First-principles data

Compound; Method; Remark; Barrier to pass through the sheet from where it lands [eV]
one chromium atom on an unsupported 1T-PtS2 monolayer with two sulfur vacancies, one on each side, at the closest possible distance; rev-vdW-DF2 on r2SCAN+rVV10 geometries; "not checked against measurements; may not be converged; the empty opening is metastable; a trap on the path costs more to leave; the highest hop lies on one face, not in the crossing; leaving the opening costs more"; 0.34